Q: What does rev-vdW-DF2//r2SCAN+rVV10 give for the etch step (*O)2SiF2 + HF(g) + HF(g) → (*O)SiF3 + *OH + HF(g) (HF breaking the Si-O back bond, with a second HF as the proton's relay; once the site has reacted with 1 HF) on α-cristobalite SiO$_{2}$(101) with 4.9 NH$_{2}$ per nm² (1.63 nm² surface cell) (remark: not checked against measurements; a better way to the gas may need less; the surface is metastable, as it has a lower form)?
A: The E$_{des}$ of the gaseous product is 0.46 eV.